| Formula | Case | Method | Result |
|---|---|---|---|
| ZnO | selenium replacing oxygen, charge +1, spin 1/2, about C1 symmetry, nucleus: O with 4 Zn at 1.92 to 2.00 Å, 3.25 Å from the atom with the most spin | PBEsol on HSE06 geometries | isotropic ¹⁷O hyperfine coupling a -2.54 MHz; axial ¹⁷O hyperfine coupling b (A∥ = a + 2b) -4.82 MHz; quadrupole coupling eQVzz/h of ¹⁷O -1.32 MHz; net spin on the atom (in its Voronoi cell) 0.030 electrons |
| baddeleyite-type HfO$_{2}$ | defect pair of silicon replacing hafnium and an oxygen vacancy defect, charge -1, spin 1/2, on the O site with 3 Hf at a mean 2.08 Å, about C1 symmetry, nucleus: O with 1 Si at 1.74 Å and 2 Hf at 2.09 to 2.13 Å, 1.74 Å from the atom with the most spin | DD-PBE0 on HSE06 geometries | isotropic ¹⁷O hyperfine coupling a -7.13 MHz; axial ¹⁷O hyperfine coupling b (A∥ = a + 2b) -2.68 MHz; net spin on the atom (in its Voronoi cell) 0.030 electrons |